DFT results

## Si2Te3S (Cm)
LDA results
formation energy: -0.13 eV per atom

## HfSTe (P63mc)
SCAN+rVV10 results
formation energy: -1.33 eV per atom

## Mo2RhIr (Pmmm)
vdW-DF-C09 results
remark: doubtful: it includes the strain energy of another functional's geometry
formation energy: -0.26 eV per atom

## CsBeSb (P-6m2)
PET-OMAD-S (machine-learned potential) results
formation energy: -0.21 eV per atom

## HfPdAgSn (F-43m)
RPA@r2SCAN results
formation energy: -0.35 eV per atom

## SnMoS4 (Cm)
RPA@r2SCAN results
formation energy: -0.46 eV per atom

## Rb2Mg2H4ClF (I4/mmm)
r²SCAN results
formation energy: -1.11 eV per atom

## Mo2Ge3 (I4/mmm)
LDA results
formation energy: -0.10 eV per atom